First-principles data

Task: estimate the r2SCAN meta-GGA result for an In atom (bonded to 6 O; to 5 O without the defect; 3.90 Å from the defect) at an O vacancy (charge 0; the missing O was bonded to 3 In; nearest metals In at 1.7 Å, In at 2.0 Å, In at 2.1 Å, In at 3.7 Å and In at 3.7 Å) in indium gallium oxide (amorphous, 3 In per 1 Ga) (remark: not checked against measurements; a learned potential made the glass; the structure isn't a minimum in HSE06; it may ionize in a larger cell; with the core hole its sign may differ).
Answer: initial-state In 1s core-level binding energy shift relative to the In average in the defect-free film -0.04 eV and initial-state In 1s core-level shift (CLS) from the same atom's binding energy in the pristine structure -0.09 eV

Q: What does r2SCAN+rVV10 on r2SCAN geometries give for an added Zn atom in a-LaAlO$_3$ (charge +2, Fermi level at mid-gap, mean over cells' lowest sites) (remark: not checked against measurements; a learned potential made the glass)?
A: The E$_{sol}$ vs. bulk Zn is -0.39 eV and the solution energy relative to a free Zn atom is -2.07 eV.

Q: What does r2SCAN+rVV10 give for a shorted FeCAP made of (001)-oriented Pca21 Hf$_{0.5}$Zr$_{0.5}$O$_2$ and Mo(110) electrodes (8 cation planes thick, ordered alloy, bcc Mo strained to fit the film, abrupt single-domain model, polarization counted from cubic fluorite, with 1 O added for each outermost cation at its top interface, at the top electrode) (remark: this method missed its lab check; includes any change in the interface's bonding)?
A: The change in electron Schottky barrier height on polarization reversal (P away from minus toward the electrode) is 0.40 eV, the change in electron Schottky barrier height on polarization reversal, scaled to a thick film (P away from minus toward the electrode) is 0.43 eV and the λ$_{eff}$ is 0.034 Å.

Q: What does r2SCAN meta-GGA give for Si on Hf's site next to Sn on Hf's site in monoclinic HfO2 [P21/c] (charge -2, C1 symmetry, local vibrational mode: the highest of 3, mainly a stretch of O-Si) (remark: its lab check passed, but had no case like this; the structure may be metastable in r2SCAN)?
A: The change in harmonic wavenumber when the defect's silicon-28 atom is replaced by silicon-30 is -4.7 1/cm and the harmonic isotopic shift on replacing ¹⁶O with ¹⁸O at a site 1.63 Å from the defect's Si is -37.1 1/cm.

Q: What does harmonic transition-state theory on optB88-vdW//rev-vdW-DF2 give for the elementary step *TiNCl → *TiN + *Cl over N/Ti-terminated TiN(100) (remark: the same calculation in rev-vdW-DF2 missed its lab check on barriers)?
A: The log10 k$_{fwd}$ (s⁻¹) at 200 °C is -0.1, the log10 k$_{fwd}$ (s⁻¹) at 300 °C is 2.1, the log10 k$_{fwd}$ (s⁻¹) at 400 °C is 3.6 and the log10 k$_b$ (s⁻¹ per site, unit coverages) at 300 °C is 11.2.

Q: What does DD-r2SCAN give for an Y dopant on a Zr site in HfZrO$_4$ [Pc, No. 7] (an ordered alloy, in its lowest form at each charge) (remark: not checked against measurements)?
A: The lowest eigenvalue of the elastic dipole tensor in charge state -1, with the Fermi level at the VBM (positive for lattice expansion) is 6.0 eV, the elastic dipole P$_{mid}$ (intermediate eigenvalue, positive for outward expansion of the crystal), charge -1, E$_F$ = VBM is 9.8 eV and the most positive principal value of the elastic dipole tensor for charge state -1, Fermi level pinned at the VBM (positive for an expansive defect) is 12.9 eV.

Task: estimate the HISS result for one N atom replacing one O atom in a-InGaZnO$_4$ cooled at a rate of 270 K ps⁻¹ (at an O site originally bonded to Ga at 1.90 Å, Zn at 1.98 Å, Zn at 2.05 Å, In at 2.19 Å) (remark: a learned potential made the glass; not checked against measurements, and a related check on crystals missed; one site in one model).
Answer: transition level (1+/1-) below E$_c$ 1.19 eV and transition level (1+/1-) above E$_v$ 2.38 eV

Task: estimate the ωB97X-D3(BJ) result for gaseous InCl3(PH3) (name: trichloro(phosphine)indium).
Answer: zero point energy (ZPE) 0.830 eV, lowest normal-mode frequency (harmonic) 36 1/cm and highest normal-mode frequency (harmonic) 2547 1/cm

Q: What does HSE06 on r2SCAN+rVV10 geometries give for Hf$_{0.5}$Zr$_{0.5}$O$_2$ (polar orthorhombic, Pca2_1) co-doped with Y on 12.5% and Ce on 6.25% of cation sites, with charge-compensating vacancies on 3.12% of the O sublattice (stress-free, one quasi-random Hf13Zr13Y4Ce2O62 cell, lowest unconstrained path found for polarization reversal in 32 formula units) (remark: the polar phase is strongly distorted; a more distorted form of the stress-free polar phase is lower)?
A: The computed band gap E$_g$ (at the transition state) is 3.32 eV.

Task: estimate the LAK ΔSCF on r2SCAN geometries result for an O atom (neighbours Ga at 1.83 Å (which has 4 O), Ga at 1.86 Å (4 O), Ga at 1.94 Å (3 O); 3.0 Å from the defect) at an O vacancy (charge 0; the missing O was bonded to 1 In and 2 Ga; nearest metals Ga at 1.6 Å, Ga at 1.7 Å, In at 2.2 Å, In at 3.3 Å and Ga at 3.5 Å) in indium gallium oxide (amorphous, 1 In per 2 Ga) (remark: not checked against measurements; a learned potential made the glass).
Answer: E$_B$(O 1s) − ⟨E$_B$(O 1s, defect-free film)⟩ 0.28 eV

Task: estimate the HSE06 on r2SCAN geometries result for a Zn atom (bonded to 4 O; 2.68 Å from the defect) at interstitial H (charge -1; as a hydroxyl; nearest metals Ga at 2.5 Å, Zn at 2.7 Å, In at 2.7 Å, Zn at 3.1 Å and In at 3.2 Å) in amorphous oxide with a metal composition of In:Ga:Zn = 4:1:1 (remark: such values missed their lab check; a learned potential made the glass; it may ionize in a larger cell; metals trap two of the electrons, and in HSE06 such forms are almost never as stable as charge +1).
Answer: nuclear quadrupole coupling constant C_Q of ⁶⁷Zn -30.2 MHz

Task: estimate the r2SCAN+rVV10 result for Ca-substituted wurtzite ZnO (8.33% cation-site substitution) (stress-free, one quasi-random Zn44Ca4O48 cell, single domain) (remark: not checked against measurements).
Answer: C$_{11}$ 198 GPa, C$_{12}$ 129 GPa, C$_{13}$ 115 GPa, C$_{33}$ 185 GPa and C$_{44}$ 35 GPa